Calculated properties

We ran TASK on tetragonal PdRhAs (No. 129) (+1.6% [100] uniaxial strain, lateral dimensions fixed) and found that its near-Fermi-level density of states (DOS, window half-width ≈ 0.2 eV) is 0.141 states/eV per atom.
We ran HSE06 on tetragonal NbAl₄C₅ (No. 87) (in the Hf₄NbC₅ lattice) and found that its near-Fermi-level density of states (DOS, window half-width ≈ 0.2 eV) is 0.443 states/eV per atom.